DFT results

## Ge₃S₄Se₄Sn (space group P1)
TM results
remark: doubtful: it includes the strain energy of another functional's geometry
energy of formation: -0.36 eV/atom

## CoIrMo₂ (space group P4/mmm), nickel substitutional on cobalt, 1 in 8
HSEsol results
density of states within about 0.4 eV of the Fermi level: 0.459 states/eV per atom

## Al₇As₂P₅ (space group Cm), neutral aluminum vacancy (site 1 of 7), 42-atom cell
r2SCAN results
net spin moment of the cell: 3 μB
largest spin moment on one atom: 0.367 μB

## Ni₅Ta₂ (space group C2/c), neutral nickel vacancy (11-fold site), 28-atom cell
r2SCAN+rVV10 results
density of states within about 0.4 eV of the Fermi level: 0.815 states/eV per atom

## Al₂As₂InN (space group P3m1), (11-20) surface, 9.6 Å film
HSE06 results
computed band gap: 1.31 eV

## CdSn₂Te₃ (space group I4/mmm), neutral tin vacancy, 30-atom cell, from the pure elements
PBEsol results
defect formation energy: 0.57 eV

## Fr₂NiO₂ (space group I4/mmm), nitrogen substitutional on oxygen, 1 in 10
HSE06 results
remark: doubtful
computed widest gap near the Fermi level: 1.825 eV

## RhSiTa (space group Pnma)
r2SCAN+D3(BJ) results
density of states within about 0.4 eV of the Fermi level: 0.291 states/eV per atom

## Mn4ZnGaC2 (space group P-6m2), (11-20) surface, 5.7 Å film
r2SCAN results
remark: doubtful
surface energy: 1.94 J/m2

## skippenite (Bi₂Se₂Te) (space group R-3m), arsenic substitutional on bismuth, 1 in 14
MACE-MPA-0 (machine-learned potential) results
remark: doubtful: it includes the strain energy of another functional's geometry
substitution energy: 0.85 eV

## GaIn₄Se₂Te₃ (space group R3m), (010) surface, 8.4 Å film
LDA results
remark: doubtful: it includes the strain energy of another functional's geometry
surface energy: 0.39 J/m2

## CaPtP (space group Pmc21), neutral Pt vacancy (site 1 of 2), 24-atom cell, from the pure elements
PET-OMat-S (machine-learned potential) results
defect formation energy: 1.87 eV

## CsFO₇P₂Si (space group P2₁), germanium substitutional on phosphorus (site 2 of 2), 1 in 8
LDA results
computed widest gap near the Fermi level: 4.891 eV
computed gap between filled and empty levels: 0.052 eV

## ZrMoO4 (space group I41/amd), (110) surface, 8.8 Å film
TM results
remark: doubtful: it includes the strain energy of another functional's geometry
surface energy: 1.69 J/m2

## Sr15CaSb4As4 (space group Imm2)
HSE06 results
density of states within about 0.4 eV of the Fermi level: 0.416 states/eV per atom

## MgS₃SeZn₃ (space group P3m1), (11-20) surface, 9.7 Å film
MS1 results
remark: doubtful: it includes the strain energy of another functional's geometry
surface energy: 0.43 J/m2